Crystal & Case & Theory & Remark & Result \\
\hline
amorphous InGaZnO4 cooled from the melt at 270 K/ps & Zn atom (neighbours O at 1.87, 1.98, 2.04 and 2.31 Å; nearest metal Zn at 2.77 Å; 2.53 Å from the defect) at interstitial H (charge +1; as a hydroxyl; nearest metals Ga at 2.3 Å, Zn at 2.5 Å, Zn at 2.6 Å, Ga at 2.6 Å and Zn at 2.8 Å) & LAK on r2SCAN geometries & such values missed their lab check; a learned potential made the glass; includes a lasting rearrangement of the glass & quadrupole coupling C_Q of ⁶⁷Zn 32.4 MHz; field-gradient asymmetry η 0.82 \\
amorphous In-Ga-Zn oxide (In:Ga:Zn = 3:1:2) & Zn atom (bonded to 4 O; 3.66 Å from the defect) at an O vacancy (charge 0; the missing O was bonded to 3 In and 1 Zn; nearest metals Zn at 1.6 Å, In at 1.9 Å, In at 2.5 Å, In at 2.9 Å and In at 3.1 Å) & HSE06 on r2SCAN geometries & such values missed their lab check; a learned potential made the glass; it may ionize in a larger cell & quadrupole coupling C_Q of ⁶⁷Zn 31.6 MHz \\
amorphous InZnO_x (In/Zn = 1/3) & Zn atom (bonded to 3 O and 1 H; to 4 O without the defect; 1.75 Å from the defect) at an O vacancy holding one H (charge +1; as H on metal; the missing O was bonded to 4 Zn; nearest metals Zn at 1.7 Å, Zn at 2.0 Å, Zn at 2.4 Å, Zn at 2.6 Å and Zn at 3.4 Å) & LAK on r2SCAN geometries & such values missed their lab check; a learned potential made the glass; includes a lasting rearrangement of the glass; the sign means little, as η is near 1 & quadrupole coupling C_Q of ⁶⁷Zn -13.5 MHz \\
amorphous In-Ga-Zn oxide (In:Ga:Zn = 4:2:3) & Zn atom (bonded to 4 O; 3.86 Å from the defect) at an O vacancy (charge +2; the missing O was bonded to 2 In and 2 Zn; nearest metals In at 2.2 Å, Zn at 2.3 Å, Zn at 2.4 Å, In at 2.5 Å and In at 3.4 Å) & HSE06 on r2SCAN geometries & such values missed their lab check; a learned potential made the glass & quadrupole coupling C_Q of ⁶⁷Zn -20.6 MHz \\
amorphous GaZnO_x (Ga/Zn = 1/2) & Zn atom (bonded to 5 O; 3.62 Å from the defect) at interstitial H (charge -1; as H on metal; nearest metals Zn at 1.7 Å, Zn at 1.7 Å, Zn at 2.8 Å, Ga at 2.8 Å and Zn at 3.1 Å) & HSE06 on r2SCAN geometries & such values missed their lab check; a learned potential made the glass; usually not the lowest form at this charge & quadrupole coupling C_Q of ⁶⁷Zn -23.9 MHz \\
amorphous multicomponent oxide with In, Ga and Zn cations in a mole ratio of 2:1:1 & Zn atom (bonded to 5 O; to 4 O without the defect; 2.94 Å from the defect) at an O vacancy (charge 0; the missing O was bonded to 2 In and 1 Ga; nearest metals Ga at 1.6 Å, In at 1.9 Å, In at 2.6 Å, Zn at 2.7 Å and Zn at 2.9 Å) & HSE06 on r2SCAN geometries & such values missed their lab check; a learned potential made the glass & quadrupole coupling C_Q of ⁶⁷Zn 14.1 MHz \\
amorphous multicomponent oxide with In, Ga and Zn cations in a mole ratio of 1:1:4 & Zn atom (bonded to 4 O; 2.53 Å from the defect) at interstitial H (charge +1; as a hydroxyl; nearest metals In at 2.5 Å, Zn at 2.5 Å, Zn at 2.5 Å, Zn at 2.7 Å and In at 2.8 Å) & HSE06 on r2SCAN geometries & such values missed their lab check; a learned potential made the glass; includes a lasting rearrangement of the glass & quadrupole coupling C_Q of ⁶⁷Zn -26.9 MHz \\
amorphous In-Zn oxide (In:Zn = 1:2) & Zn atom (bonded to 4 O; 2.35 Å from the defect) at interstitial H (charge +1; as a hydroxyl; nearest metals Zn at 2.3 Å, Zn at 2.4 Å, In at 2.4 Å, Zn at 2.4 Å and In at 2.8 Å) & HSE06 on r2SCAN geometries & such values missed their lab check; a learned potential made the glass & quadrupole coupling C_Q of ⁶⁷Zn 23.9 MHz \\
amorphous In-Ga-Zn oxide (In:Ga:Zn = 1:3:2) & Zn atom (bonded to 4 O; 3.64 Å from the defect) at interstitial H (charge -1; as H on metal; nearest metals Ga at 1.5 Å, Zn at 2.5 Å, In at 2.5 Å, Ga at 3.0 Å and Zn at 3.4 Å) & HSE06 on r2SCAN geometries & such values missed their lab check; a learned potential made the glass; usually not the lowest form at this charge & quadrupole coupling C_Q of ⁶⁷Zn 21.0 MHz \\
amorphous multicomponent oxide with In, Ga and Zn cations in a mole ratio of 5:1:6 & Zn atom (bonded to 3 O and 1 H; to 4 O without the defect; 1.72 Å from the defect) at an O vacancy holding two H (charge 0; as two H on metals; the missing O was bonded to 1 In, 1 Ga and 1 Zn; nearest metals Zn at 1.9 Å, Ga at 1.9 Å, In at 2.3 Å, Zn at 3.4 Å and Zn at 3.5 Å) & LAK on r2SCAN geometries & such values missed their lab check; a learned potential made the glass & quadrupole coupling C_Q of ⁶⁷Zn -24.7 MHz \\
amorphous multicomponent oxide with In, Ga and Zn cations in a mole ratio of 1:3:6 & Zn atom (bonded to 3 O; 3.81 Å from the defect) at an O vacancy (charge 0; the missing O was bonded to 2 Ga and 1 Zn; nearest metals Ga at 1.3 Å, Ga at 1.7 Å, Zn at 2.3 Å, Ga at 3.1 Å and Zn at 3.1 Å) & r2SCAN meta-GGA & such values missed their lab check; a learned potential made the glass & quadrupole coupling C_Q of ⁶⁷Zn 55.4 MHz; field-gradient asymmetry η 0.52 \\
amorphous In-Ga-Zn oxide (In:Ga:Zn = 5:1:3) & Zn atom (bonded to 4 O; 2.45 Å from the defect) at interstitial H (charge -1; as a hydroxyl; nearest metals Zn at 2.4 Å, Zn at 2.5 Å, In at 2.5 Å, In at 2.9 Å and In at 3.3 Å) & HSE06 on r2SCAN geometries & such values missed their lab check; a learned potential made the glass; it may ionize in a larger cell; metals trap two of the electrons, and in HSE06 such forms are almost never as stable as charge +1; includes a lasting rearrangement of the glass & quadrupole coupling C_Q of ⁶⁷Zn 18.5 MHz \\
amorphous multicomponent oxide with In, Ga and Zn cations in a mole ratio of 1:2:1 & Zn atom (neighbours O at 1.91, 1.95 and 2.00 Å; H at 1.70 Å; nearest metal Ga at 2.85 Å; 1.7 Å from the defect) at an O vacancy holding one H (charge +1; as H on metal; the missing O was bonded to 1 Ga and 3 Zn; nearest metals Zn at 1.7 Å, Zn at 1.9 Å, Zn at 2.1 Å, Ga at 2.7 Å and In at 3.5 Å) & LAK on r2SCAN geometries & such values missed their lab check; a learned potential made the glass & quadrupole coupling C_Q of ⁶⁷Zn 19.4 MHz; field-gradient asymmetry η 0.84 \\
amorphous multicomponent oxide with In, Ga and Zn cations in a mole ratio of 4:1:1 & Zn atom (bonded to 4 O; to 5 O without the defect; 2.49 Å from the defect) at an O vacancy (charge +2; the missing O was bonded to 1 In, 1 Ga and 2 Zn; nearest metals In at 2.3 Å, Zn at 2.4 Å, Zn at 2.5 Å, Ga at 3.1 Å and Zn at 3.2 Å) & LAK on r2SCAN geometries & such values missed their lab check; a learned potential made the glass; includes a lasting rearrangement of the glass & quadrupole coupling C_Q of ⁶⁷Zn -18.6 MHz \\
amorphous multicomponent oxide with In, Ga and Zn cations in a mole ratio of 2:1:2 & Zn atom (with a share of the trapped electrons; neighbours O at 1.96, 1.99 and 2.08 Å; nearest metal Zn at 2.46 Å; 2.44 Å from the defect) at interstitial H (charge -1; as a hydroxyl; nearest metals Ga at 2.4 Å, Zn at 2.4 Å, Zn at 2.6 Å, Zn at 2.7 Å and Zn at 2.9 Å) & HSE06 on r2SCAN geometries & such values missed their lab check; a learned potential made the glass; metals trap two of the electrons, and in HSE06 such forms are almost never as stable as charge +1; includes a lasting rearrangement of the glass & quadrupole coupling C_Q of ⁶⁷Zn 25.1 MHz; field-gradient asymmetry η 0.05 \\
amorphous GaZnO_x (Ga/Zn = 1/5) & Zn atom (bonded to 4 O; 3.81 Å from the defect) at an O vacancy holding one H (charge +1; as H on metal; the missing O was bonded to 1 Ga and 3 Zn; nearest metals Zn at 1.5 Å, Zn at 2.1 Å, Zn at 2.1 Å, Ga at 2.4 Å and Zn at 3.4 Å) & LAK on r2SCAN geometries & such values missed their lab check; a learned potential made the glass & quadrupole coupling C_Q of ⁶⁷Zn 24.5 MHz \\